Calculated properties

1. gaseous Ru(acac)2(CO)2⁺, doublet, cation of: bis(acetylacetonato)dicarbonylruthenium: ωB97X-D3(BJ) narrowest O–Ru–O angle 87 deg, maximum O-Ru-O angle 178 deg